Computed values

DD-r²SCANH gives Al3As2Sb (I-4m2) (-4.5% biaxial strain in the (001) plane) a computed band gap of 1.44 eV. PBEsol predicts that Ru₂CoAl₄ (R-3m) has a density of states within about 0.2 eV of the Fermi level of 0.507 states/eV per atom. PBEsol gives LiVS3 (Cm) a volume of 21.1 Å³ per atom. SevenNet-l3i5 (machine-learned potential) gives K₂ScInI₄Br₂ (P-1) a formation energy of -1.42 eV per atom.